First-principles data

With r²SCAN+rVV10, we obtain for the reaction Mo(CO)6 → Mo(CO)5* + CO on AlN(0001) with every outermost Al atom capped, 75% by NH2 and 25% by NH3 (surface cell area 1.00 nm²) (remark: the polar slab has an unscreened field) a Mo–N bond length of the newly formed bond in the product of 2.52 Å.

With r²SCAN+rVV10, we obtain for the reaction N-H* + MoOF4 → N-MoOF3* + HF on β-Si3N4(0001) with 6.0 OH/nm² and 6.0 NH/nm² (surface cell area 1.50 nm²) (remark: other bonds change too; the slab has a lower form) a Mo–N bond length of the newly formed bond in the product of 2.08 Å.